Relaxed structures from a DFT study of C substituting for Si at the coincidence interface of C54 TiSi2(001) with Ta-terminated WC-type TaN(0001)

They can include metastable forms and reference structures, such as a clean host or a free molecule. Learned potentials proposed many of the starting structures, and made any amorphous part.

A periodic cell (N57Si84Ta76Ti42), relaxed in r2SCAN with the first 59 atoms held:
259
Lattice="11.873 4.1324 0 2.3153 12.3972 0 0.4343 0.3208 24.1686" pbc="T T T"
Si 9.677 5.184 0.043
Si 1.862 6.778 0.019
Si 11.534 9.243 0.044
Si 6.886 9.517 0.03
Si 9.254 13.651 0
Si 4.654 2.365 0.056
Si 4.646 5.151 0.074
Si 6.914 6.719 0.055
Si 11.966 6.687 0.053
Ti 7.105 4.066 0.214
Ti 4.449 7.797 0.209
Si 2.211 9.549 0.192
Ti 6.93 12.13 0.25
Si 11.642 14.684 0.176
Ti 2.358 3.856 0.275
Ti 9.185 8.05 0.252
Ti 11.47 12.011 0.262
Ti 2.332 12.211 0.251
Si 2.337 1.17 0.476
Si 9.191 10.695 0.472
N 4.454 2.196 20.539
N 1.575 2.393 20.547
N 8.96 4.377 20.502
N 6.085 4.59 20.497
N 3.201 4.788 20.518
N 10.556 6.762 20.51
N 7.686 6.989 20.485
N 4.837 7.207 20.481
N 1.982 7.398 20.511
N 12.201 9.172 20.499
N 9.325 9.377 20.541
N 6.466 9.595 20.469
N 3.54 9.807 20.475
N 8.063 11.978 20.526
N 5.159 12.203 20.525
N 12.563 14.166 20.527
N 9.671 14.342 20.477
N 14.159 16.542 20.509
N 10.945 11.767 20.552
Ta 7.452 3.585 21.884
Ta 4.952 8.907 21.865
Ta 6.556 11.261 21.943
Ta 8.157 13.649 21.947
Ta 4.6 3.892 22.011
Ta 1.677 4.059 21.974
Ta 11.893 5.793 21.985
Ta 8.993 6.063 21.969
Ta 6.201 6.26 21.992
Ta 3.402 6.442 21.974
Ta 10.73 8.451 21.969
Ta 7.803 8.623 21.984
Ta 2.095 9.028 22.011
Ta 12.369 10.837 21.98
Ta 3.634 11.432 21.972
Ta 11.091 13.462 21.982
Ta 12.641 15.888 22.016
Ta 2.965 1.464 22.104
Ta 9.436 11.041 22.095
Si 5.025 10.939 24.163
Ti 3.359 5.926 2.219
Ti 8.181 5.932 2.21
Si 8.248 3.189 2.305
Si 5.747 4.526 2.289
Si 10.54 4.512 2.311
Si 0.974 4.558 2.295
Si 5.793 7.331 2.287
Si 10.564 7.308 2.267
Si 3.292 8.664 2.299
Ti 5.721 10.057 2.285
Si 12.857 11.48 2.323
Ti 8.13 14.204 2.312
Ti 1.025 1.828 2.397
Si 3.485 3.162 2.387
Si 8.052 8.704 2.36
Ti 10.51 10.036 2.393
Si 3.421 11.46 2.381
Si 8.098 11.479 2.422
Si 5.761 12.793 2.428
Si 10.432 12.803 2.405
Ti 12.865 14.196 2.372
Si 8.116 4.556 4.435
Ti 5.767 5.924 4.446
Ti 10.537 5.93 4.436
Si 3.418 7.297 4.432
Si 8.187 7.3 4.423
Si 5.698 8.649 4.428
Si 1.008 0.406 4.483
Ti 3.414 1.809 4.526
Si 1.067 3.224 4.506
Si 5.833 3.212 4.479
Si 3.355 4.556 4.46
Si 10.474 8.635 4.486
Ti 3.361 10.039 4.462
Ti 8.111 10.054 4.494
Ti 12.878 10.059 4.466
Si 5.761 11.419 4.48
Si 10.511 11.45 4.496
Si 8.076 12.837 4.509
Si 12.836 12.806 4.482
Ti 10.481 14.227 4.486
Si 12.881 15.59 4.481
Ti 6.938 7.984 6.546
Si 6.931 2.495 6.643
Ti 4.58 3.863 6.627
Ti 9.348 3.868 6.61
Si 2.233 5.236 6.636
Si 6.995 5.241 6.612
Si 11.755 5.29 6.584
Si 4.518 6.579 6.596
Si 9.286 6.568 6.567
Ti 2.187 7.965 6.587
Ti 11.69 7.997 6.634
Si 4.588 9.349 6.566
Si 9.345 9.384 6.589
Si 2.155 10.737 6.577
Si 11.66 10.734 6.595
Si 6.907 10.766 6.591
Ti 4.557 12.136 6.579
Ti 9.307 12.153 6.611
Si 6.97 13.539 6.643
Si 11.705 13.517 6.589
Si 2.166 2.496 6.651
Si 6.916 9.394 8.646
Si 4.58 10.709 8.648
Si 2.303 1.091 8.713
Si 6.871 6.634 8.684
Ti 9.332 7.961 8.677
Si 2.235 9.386 8.673
Si 9.247 10.729 8.685
Ti 11.684 12.13 8.702
Si 11.675 14.848 8.749
Ti 14.035 16.284 8.677
Si 4.573 2.466 8.797
Si 9.386 5.234 8.79
Si 4.619 5.27 8.771
Si 2.112 6.603 8.766
Si 11.669 6.616 8.795
Ti 4.54 7.985 8.767
Si 11.676 9.419 8.763
Ti 6.949 12.13 8.782
Si 9.382 13.524 8.777
Ti 2.18 3.866 8.864
Ti 7.001 3.872 8.853
Si 8.016 8.623 10.596
Si 3.475 11.495 10.598
Ti 1.177 1.786 10.814
Ti 8 5.981 10.805
Ti 10.29 9.944 10.823
Ti 5.755 10.059 10.823
Ti 13.026 14.277 10.811
Ti 3.275 5.729 10.856
Si 12.902 11.617 10.886
Si 10.457 12.619 10.893
Ti 8.247 14.396 10.866
Si 3.463 3.081 11.005
Si 8.499 3.117 11.025
Si 5.734 4.646 11.013
Si 10.788 4.619 11.023
Si 10.348 7.177 11.028
Si 5.703 7.446 11.03
Si 5.78 12.69 11.029
Si 3.411 8.556 11.064
Si 12.555 8.838 11.06
Si 8.073 11.583 11.085
Ta 7.822 8.651 13.143
Ta 3.666 11.47 13.138
Ta 2.984 1.502 13.241
Ta 6.188 6.231 13.247
Ta 12.353 10.764 13.233
Ta 11.026 13.494 13.221
Ta 7.378 3.668 13.267
Ta 4.585 3.868 13.251
Ta 1.783 4.046 13.275
Ta 11.936 5.8 13.276
Ta 9.115 6.058 13.264
Ta 10.752 8.443 13.265
Ta 4.941 8.868 13.29
Ta 2.02 9.038 13.26
Ta 9.475 11.071 13.265
Ta 6.54 11.258 13.3
Ta 12.594 15.795 13.254
Ta 3.335 6.51 13.373
Ta 8.149 13.591 13.363
N 1.586 2.396 14.734
N 8.942 4.369 14.725
N 6.068 4.595 14.749
N 10.585 6.78 14.744
N 7.711 6.985 14.691
N 12.24 9.135 14.737
N 9.331 9.377 14.691
N 6.449 9.588 14.712
N 3.545 9.813 14.709
N 10.949 11.771 14.715
N 5.155 12.204 14.708
N 12.546 14.148 14.726
N 9.66 14.379 14.737
N 14.148 16.531 14.695
N 4.467 2.196 14.751
N 3.219 4.811 14.763
N 4.85 7.202 14.761
N 1.925 7.412 14.762
N 8.057 11.95 14.768
Ta 7.829 8.648 16.141
Ta 3.665 11.474 16.143
Ta 2.966 1.463 16.175
Ta 7.466 3.644 16.167
Ta 4.584 3.858 16.184
Ta 1.71 4.07 16.181
Ta 11.96 5.815 16.167
Ta 9.083 6.04 16.16
Ta 6.21 6.261 16.167
Ta 3.326 6.472 16.19
Ta 10.705 8.429 16.167
Ta 4.942 8.869 16.162
Ta 2.055 9.084 16.168
Ta 12.318 10.82 16.172
Ta 9.44 11.033 16.173
Ta 6.553 11.253 16.171
Ta 11.049 13.427 16.165
Ta 8.166 13.643 16.189
Ta 12.657 15.823 16.16
N 4.463 2.189 17.635
N 1.587 2.404 17.632
N 8.967 4.369 17.612
N 6.085 4.586 17.619
N 3.206 4.798 17.633
N 10.582 6.762 17.619
N 7.707 6.985 17.61
N 4.828 7.199 17.616
N 1.942 7.415 17.627
N 12.202 9.153 17.625
N 9.323 9.374 17.618
N 6.446 9.591 17.607
N 3.553 9.813 17.606
N 10.937 11.761 17.625
N 8.057 11.975 17.628
N 5.164 12.201 17.619
N 12.549 14.155 17.619
N 9.67 14.368 17.622
N 14.16 16.546 17.613
Ta 4.942 8.868 19.046
Ta 2.964 1.466 19.098
Ta 7.467 3.639 19.057
Ta 4.583 3.855 19.082
Ta 1.703 4.074 19.084
Ta 11.956 5.818 19.077
Ta 9.082 6.038 19.064
Ta 6.203 6.254 19.06
Ta 3.327 6.465 19.075
Ta 10.699 8.432 19.075
Ta 7.826 8.654 19.058
Ta 2.059 9.083 19.071
Ta 12.321 10.821 19.079
Ta 9.443 11.038 19.095
Ta 6.556 11.26 19.067
Ta 3.668 11.477 19.062
Ta 11.054 13.424 19.074
Ta 8.168 13.642 19.076
Ta 12.662 15.821 19.071

A periodic cell (CN57Si83Ta76Ti42), relaxed in r2SCAN with the first 59 atoms held:
259
Lattice="11.873 4.1324 0 2.3153 12.3972 0 0.4343 0.3208 24.1686" pbc="T T T"
Si 9.677 5.184 0.043
Si 1.862 6.778 0.019
Si 11.534 9.243 0.044
Si 6.886 9.517 0.03
Si 9.254 13.651 0
Si 4.654 2.365 0.056
Si 4.646 5.151 0.074
Si 6.914 6.719 0.055
Si 11.966 6.687 0.053
Ti 7.105 4.066 0.214
Ti 4.449 7.797 0.209
Si 2.211 9.549 0.192
Ti 6.93 12.13 0.25
Si 11.642 14.684 0.176
Ti 2.358 3.856 0.275
Ti 9.185 8.05 0.252
Ti 11.47 12.011 0.262
Ti 2.332 12.211 0.251
Si 2.337 1.17 0.476
Si 9.191 10.695 0.472
N 4.454 2.196 20.539
N 1.575 2.393 20.547
N 8.96 4.377 20.502
N 6.085 4.59 20.497
N 3.201 4.788 20.518
N 10.556 6.762 20.51
N 7.686 6.989 20.485
N 4.837 7.207 20.481
N 1.982 7.398 20.511
N 12.201 9.172 20.499
N 9.325 9.377 20.541
N 6.466 9.595 20.469
N 3.54 9.807 20.475
N 8.063 11.978 20.526
N 5.159 12.203 20.525
N 12.563 14.166 20.527
N 9.671 14.342 20.477
N 14.159 16.542 20.509
N 10.945 11.767 20.552
Ta 7.452 3.585 21.884
Ta 4.952 8.907 21.865
Ta 6.556 11.261 21.943
Ta 8.157 13.649 21.947
Ta 4.6 3.892 22.011
Ta 1.677 4.059 21.974
Ta 11.893 5.793 21.985
Ta 8.993 6.063 21.969
Ta 6.201 6.26 21.992
Ta 3.402 6.442 21.974
Ta 10.73 8.451 21.969
Ta 7.803 8.623 21.984
Ta 2.095 9.028 22.011
Ta 12.369 10.837 21.98
Ta 3.634 11.432 21.972
Ta 11.091 13.462 21.982
Ta 12.641 15.888 22.016
Ta 2.965 1.464 22.104
Ta 9.436 11.041 22.095
Si 5.025 10.939 24.163
Ti 3.346 5.944 2.216
Ti 8.172 5.951 2.202
Si 8.234 3.202 2.3
Si 5.738 4.545 2.278
Si 10.53 4.528 2.307
Si 0.961 4.574 2.293
Si 10.552 7.325 2.274
Si 5.781 7.352 2.288
Si 3.28 8.679 2.298
Ti 5.707 10.074 2.283
Si 12.846 11.495 2.329
Ti 8.114 14.22 2.307
Ti 1.016 1.845 2.396
Si 3.469 3.179 2.391
Si 8.039 8.724 2.353
Ti 10.5 10.052 2.397
Si 3.404 11.474 2.389
Si 8.088 11.492 2.421
Si 5.753 12.807 2.428
Si 10.415 12.819 2.391
Ti 12.852 14.207 2.367
Si 8.061 4.584 4.406
Ti 10.483 5.949 4.434
Ti 5.708 5.95 4.433
Si 3.362 7.323 4.434
Si 8.134 7.327 4.414
Si 5.64 8.676 4.424
Si 0.959 0.429 4.486
Ti 3.356 1.831 4.522
Si 1.013 3.247 4.508
Si 5.771 3.237 4.458
Si 3.294 4.583 4.454
Si 10.424 8.657 4.492
Ti 3.309 10.06 4.471
Ti 8.059 10.079 4.493
Ti 12.823 10.084 4.476
Si 5.706 11.44 4.479
Si 10.464 11.479 4.496
Si 12.782 12.825 4.48
Si 8.027 12.861 4.502
Ti 10.436 14.246 4.468
Si 12.843 15.606 4.466
Ti 9.293 3.923 6.549
Ti 6.885 8.029 6.532
Si 2.103 2.53 6.649
Si 6.89 2.55 6.589
Ti 4.526 3.908 6.611
Si 2.176 5.288 6.65
Si 6.941 5.298 6.582
Si 11.699 5.315 6.589
Si 4.46 6.623 6.587
Si 9.229 6.615 6.561
Ti 2.127 8.013 6.596
Ti 11.634 8.031 6.643
Si 4.535 9.395 6.577
Si 9.293 9.424 6.587
Si 6.846 10.799 6.589
Si 11.595 10.786 6.613
Ti 4.502 12.169 6.58
Ti 9.246 12.191 6.609
Si 6.904 13.571 6.632
Si 11.644 13.578 6.605
Si 13.963 14.909 6.589
Si 6.828 9.426 8.642
Si 2.189 1.124 8.715
Si 4.418 2.509 8.749
Si 6.794 6.685 8.662
Ti 9.258 8.01 8.669
Si 2.115 9.435 8.72
Si 4.465 10.756 8.667
Si 9.159 10.762 8.692
Ti 11.574 12.197 8.742
Si 9.256 13.622 8.71
Si 11.531 14.949 8.672
Ti 13.914 16.323 8.709
Ti 6.878 3.935 8.766
Si 4.529 5.307 8.763
Si 9.255 5.252 8.771
Si 11.572 6.636 8.803
Si 2.019 6.67 8.788
Ti 4.448 8.028 8.766
Si 11.61 9.461 8.769
Ti 6.842 12.165 8.771
Ti 2.085 3.911 8.859
Si 7.978 8.719 10.592
Si 3.301 11.476 10.651
Ti 1.075 1.776 10.824
Ti 7.929 6.068 10.783
Ti 10.278 10.041 10.837
Ti 5.682 10.072 10.822
Ti 8.055 14.409 10.816
Ti 12.768 14.374 10.818
Ti 3.22 5.797 10.858
Si 12.734 11.706 10.931
Si 10.239 12.716 10.863
Si 3.32 3.179 11.013
Si 5.731 4.648 10.974
Si 10.277 7.246 11.013
Si 5.598 7.45 11.025
Si 3.342 8.645 11.024
Si 5.64 12.649 11.027
Si 10.504 4.686 11.088
Si 12.515 8.825 11.057
Si 7.982 11.538 11.078
C 9.785 14.229 11.886
Ta 7.467 3.581 13.143
Ta 7.826 8.629 13.145
Ta 3.01 1.511 13.229
Ta 4.606 3.86 13.225
Ta 6.206 6.225 13.226
Ta 2.044 9.033 13.247
Ta 12.387 10.715 13.249
Ta 3.706 11.488 13.163
Ta 1.786 4.04 13.275
Ta 11.952 5.81 13.302
Ta 9.126 6.014 13.251
Ta 10.76 8.424 13.27
Ta 4.938 8.864 13.287
Ta 9.474 11.026 13.302
Ta 6.544 11.25 13.304
Ta 11.107 13.379 13.31
Ta 8.2 13.565 13.347
Ta 12.679 15.791 13.321
Ta 3.358 6.499 13.382
N 4.501 2.18 14.736
N 1.609 2.393 14.741
N 8.967 4.35 14.721
N 6.114 4.554 14.695
N 10.594 6.762 14.748
N 7.724 6.969 14.681
N 9.338 9.349 14.707
N 6.457 9.575 14.709
N 3.559 9.804 14.716
N 5.177 12.207 14.716
N 9.706 14.354 14.725
N 14.185 16.532 14.725
N 3.242 4.796 14.751
N 4.873 7.191 14.755
N 1.944 7.401 14.766
N 12.246 9.116 14.752
N 10.967 11.721 14.757
N 8.071 11.937 14.775
N 12.573 14.133 14.765
Ta 7.486 3.629 16.144
Ta 7.837 8.633 16.142
Ta 2.988 1.458 16.174
Ta 4.61 3.844 16.164
Ta 1.73 4.059 16.183
Ta 11.978 5.808 16.178
Ta 9.094 6.025 16.157
Ta 6.228 6.24 16.151
Ta 3.346 6.459 16.189
Ta 10.714 8.412 16.175
Ta 4.957 8.857 16.162
Ta 2.075 9.07 16.177
Ta 12.334 10.801 16.186
Ta 9.452 11.015 16.186
Ta 6.566 11.244 16.174
Ta 3.683 11.468 16.154
Ta 11.07 13.409 16.189
Ta 8.186 13.63 16.186
Ta 12.674 15.813 16.176
N 4.478 2.183 17.63
N 1.601 2.398 17.635
N 8.974 4.359 17.611
N 6.1 4.574 17.607
N 3.222 4.788 17.629
N 10.59 6.752 17.622
N 7.714 6.973 17.607
N 4.841 7.188 17.613
N 1.956 7.404 17.631
N 12.212 9.14 17.631
N 9.329 9.361 17.624
N 6.455 9.581 17.608
N 3.566 9.805 17.61
N 10.947 11.747 17.638
N 8.067 11.967 17.632
N 5.177 12.197 17.623
N 12.563 14.147 17.631
N 9.681 14.361 17.62
N 14.172 16.541 17.622
Ta 4.949 8.863 19.046
Ta 2.971 1.463 19.098
Ta 7.473 3.635 19.052
Ta 4.591 3.851 19.077
Ta 1.711 4.069 19.084
Ta 11.962 5.814 19.081
Ta 9.086 6.032 19.064
Ta 6.208 6.247 19.055
Ta 3.335 6.46 19.074
Ta 10.704 8.427 19.077
Ta 7.83 8.648 19.059
Ta 2.066 9.077 19.075
Ta 12.328 10.815 19.083
Ta 9.448 11.032 19.1
Ta 6.562 11.255 19.068
Ta 3.675 11.474 19.066
Ta 11.06 13.419 19.08
Ta 8.174 13.638 19.075
Ta 12.667 15.817 19.076

A periodic cell (CN57Si83Ta76Ti42), relaxed in r2SCAN with the first 59 atoms held:
259
Lattice="11.873 4.1324 0 2.3153 12.3972 0 0.4343 0.3208 24.1686" pbc="T T T"
Si 9.677 5.184 0.043
Si 1.862 6.778 0.019
Si 11.534 9.243 0.044
Si 6.886 9.517 0.03
Si 9.254 13.651 0
Si 4.654 2.365 0.056
Si 4.646 5.151 0.074
Si 6.914 6.719 0.055
Si 11.966 6.687 0.053
Ti 7.105 4.066 0.214
Ti 4.449 7.797 0.209
Si 2.211 9.549 0.192
Ti 6.93 12.13 0.25
Si 11.642 14.684 0.176
Ti 2.358 3.856 0.275
Ti 9.185 8.05 0.252
Ti 11.47 12.011 0.262
Ti 2.332 12.211 0.251
Si 2.337 1.17 0.476
Si 9.191 10.695 0.472
N 4.454 2.196 20.539
N 1.575 2.393 20.547
N 8.96 4.377 20.502
N 6.085 4.59 20.497
N 3.201 4.788 20.518
N 10.556 6.762 20.51
N 7.686 6.989 20.485
N 4.837 7.207 20.481
N 1.982 7.398 20.511
N 12.201 9.172 20.499
N 9.325 9.377 20.541
N 6.466 9.595 20.469
N 3.54 9.807 20.475
N 8.063 11.978 20.526
N 5.159 12.203 20.525
N 12.563 14.166 20.527
N 9.671 14.342 20.477
N 14.159 16.542 20.509
N 10.945 11.767 20.552
Ta 7.452 3.585 21.884
Ta 4.952 8.907 21.865
Ta 6.556 11.261 21.943
Ta 8.157 13.649 21.947
Ta 4.6 3.892 22.011
Ta 1.677 4.059 21.974
Ta 11.893 5.793 21.985
Ta 8.993 6.063 21.969
Ta 6.201 6.26 21.992
Ta 3.402 6.442 21.974
Ta 10.73 8.451 21.969
Ta 7.803 8.623 21.984
Ta 2.095 9.028 22.011
Ta 12.369 10.837 21.98
Ta 3.634 11.432 21.972
Ta 11.091 13.462 21.982
Ta 12.641 15.888 22.016
Ta 2.965 1.464 22.104
Ta 9.436 11.041 22.095
Si 5.025 10.939 24.163
Ti 3.36 5.954 2.213
Ti 8.183 5.958 2.209
Si 8.25 3.213 2.3
Si 10.543 4.538 2.309
Si 0.974 4.585 2.29
Si 5.751 4.555 2.284
Si 10.565 7.335 2.272
Si 5.796 7.359 2.288
Si 3.295 8.69 2.298
Ti 5.722 10.082 2.283
Si 12.86 11.506 2.323
Ti 8.131 14.23 2.304
Ti 1.029 1.856 2.396
Si 3.486 3.192 2.384
Si 8.053 8.731 2.359
Ti 10.513 10.059 2.394
Si 3.419 11.486 2.384
Si 8.101 11.5 2.419
Si 5.768 12.818 2.425
Si 10.432 12.828 2.394
Ti 12.867 14.221 2.367
Si 3.325 4.596 4.446
Si 8.102 4.588 4.429
Ti 5.749 5.959 4.439
Ti 10.521 5.963 4.436
Si 3.403 7.333 4.43
Si 8.172 7.337 4.423
Si 5.686 8.685 4.429
Si 0.989 0.441 4.482
Ti 3.389 1.845 4.512
Si 5.814 3.245 4.459
Si 1.046 3.262 4.507
Si 10.454 8.668 4.497
Ti 3.347 10.073 4.464
Ti 8.1 10.09 4.497
Ti 12.858 10.095 4.468
Si 5.742 11.45 4.477
Si 10.502 11.485 4.489
Si 12.825 12.839 4.473
Si 8.06 12.876 4.491
Ti 10.465 14.26 4.469
Si 12.865 15.621 4.476
Si 2.152 2.55 6.641
Si 6.923 2.539 6.624
Ti 4.566 3.938 6.589
Ti 9.329 3.912 6.604
Si 2.227 5.315 6.643
Si 6.981 5.305 6.596
Si 11.739 5.336 6.584
Si 4.507 6.644 6.593
Si 9.277 6.627 6.569
Ti 2.173 8.028 6.587
Ti 6.938 8.047 6.551
Ti 11.68 8.053 6.646
Si 4.583 9.403 6.564
Si 9.339 9.457 6.607
Si 2.142 10.792 6.578
Si 6.893 10.823 6.596
Si 11.638 10.792 6.609
Ti 4.545 12.187 6.574
Ti 9.283 12.201 6.582
Si 6.946 13.594 6.614
Si 11.686 13.563 6.572
Si 4.602 10.764 8.643
Si 2.264 1.133 8.709
Si 4.487 2.554 8.701
Si 6.863 6.698 8.696
Ti 9.33 8.029 8.679
Si 2.227 9.45 8.674
Si 6.944 9.454 8.657
Si 9.277 10.869 8.746
Ti 11.663 12.221 8.707
Si 9.341 13.603 8.703
Si 11.639 14.862 8.746
Ti 14 16.341 8.685
Ti 2.139 3.934 8.847
Ti 6.94 3.96 8.793
Si 4.571 5.336 8.764
Si 9.357 5.304 8.752
Si 2.076 6.708 8.787
Si 11.642 6.664 8.812
Ti 4.537 8.045 8.767
Si 11.671 9.495 8.784
Ti 6.948 12.213 8.783
Si 8.062 8.704 10.62
Si 3.521 11.58 10.583
Ti 1.169 1.836 10.826
Ti 8.005 5.972 10.806
Ti 5.774 10.104 10.822
Ti 13.115 14.426 10.797
Ti 8.078 14.469 10.767
Si 8.436 3.052 10.943
Ti 3.249 5.874 10.856
Ti 10.368 10.102 10.876
Si 3.358 3.245 11.013
Si 5.71 4.709 10.983
Si 10.309 7.247 11.016
Si 5.701 7.476 11.02
Si 3.403 8.677 11.019
Si 12.623 11.848 10.996
Si 5.833 12.715 11.035
Si 10.765 4.709 11.059
Si 12.57 8.848 11.067
Si 8.157 11.619 11.094
C 9.696 14.232 11.914
Ta 3.671 11.46 13.134
Ta 3.009 1.506 13.23
Ta 4.602 3.865 13.245
Ta 6.194 6.23 13.242
Ta 7.809 8.624 13.159
Ta 2.044 9.004 13.234
Ta 12.36 10.711 13.246
Ta 11.086 13.37 13.222
Ta 12.598 15.78 13.248
Ta 7.415 3.631 13.269
Ta 1.789 4.031 13.284
Ta 11.954 5.794 13.298
Ta 9.129 6.055 13.269
Ta 10.76 8.413 13.276
Ta 4.94 8.861 13.286
Ta 9.445 10.996 13.328
Ta 6.535 11.252 13.301
Ta 8.203 13.576 13.316
Ta 3.356 6.485 13.404
N 4.491 2.18 14.741
N 1.597 2.384 14.743
N 8.952 4.36 14.726
N 6.084 4.58 14.742
N 7.715 6.968 14.699
N 9.327 9.338 14.719
N 6.448 9.576 14.713
N 3.549 9.801 14.703
N 10.953 11.725 14.734
N 5.161 12.201 14.704
N 12.553 14.13 14.716
N 9.692 14.34 14.73
N 14.158 16.519 14.696
N 3.232 4.791 14.768
N 10.592 6.761 14.758
N 4.864 7.193 14.769
N 1.936 7.392 14.763
N 12.24 9.109 14.753
N 8.06 11.946 14.774
Ta 3.67 11.464 16.14
Ta 2.978 1.453 16.172
Ta 7.476 3.627 16.164
Ta 4.598 3.842 16.179
Ta 1.72 4.055 16.187
Ta 11.969 5.8 16.175
Ta 9.088 6.024 16.166
Ta 6.218 6.245 16.168
Ta 3.335 6.46 16.196
Ta 10.709 8.41 16.181
Ta 7.83 8.633 16.151
Ta 4.947 8.86 16.163
Ta 2.061 9.07 16.164
Ta 12.324 10.802 16.18
Ta 9.443 11.017 16.186
Ta 6.556 11.245 16.172
Ta 11.059 13.406 16.165
Ta 8.176 13.628 16.184
Ta 12.664 15.807 16.156
N 4.471 2.179 17.633
N 1.594 2.395 17.635
N 8.972 4.357 17.613
N 6.092 4.575 17.619
N 3.213 4.787 17.635
N 10.586 6.75 17.625
N 7.71 6.974 17.614
N 4.833 7.191 17.618
N 1.948 7.406 17.629
N 12.207 9.141 17.631
N 9.325 9.362 17.627
N 6.447 9.583 17.61
N 3.556 9.805 17.605
N 10.942 11.75 17.632
N 8.061 11.967 17.632
N 5.168 12.194 17.618
N 12.555 14.146 17.617
N 9.677 14.357 17.619
N 14.164 16.535 17.614
Ta 4.944 8.864 19.046
Ta 2.967 1.461 19.097
Ta 7.47 3.633 19.056
Ta 4.587 3.849 19.081
Ta 1.707 4.068 19.086
Ta 11.959 5.812 19.079
Ta 9.084 6.032 19.067
Ta 6.205 6.248 19.061
Ta 3.33 6.46 19.076
Ta 10.701 8.426 19.079
Ta 7.827 8.649 19.062
Ta 2.061 9.078 19.07
Ta 12.324 10.815 19.081
Ta 9.445 11.033 19.099
Ta 6.558 11.255 19.067
Ta 3.671 11.473 19.061
Ta 11.057 13.419 19.075
Ta 8.171 13.637 19.074
Ta 12.665 15.815 19.071
